Computed values

| Compound | Space group | System | Functional | E_vac − E_F [eV] |
|---|---|---|---|---|
| Zr2Ti3Ge4 | P21/c | (100) surface, 13.0 Å film | HISS | 4.87 |
| intermetallic Ta2W3Mo4 | P-3m1 | (11-20)-oriented surface, 4.5 Å film | r²SCAN | 4.48 |
| intermetallic CaMgY2 | P4/mmm | (110)-oriented surface, 5.3 Å film | r²SCAN | 3.10 |
| La4AsTe3 | R-3m | (10-10)-oriented surface, 5.1 Å film | r²SCAN | 2.94 |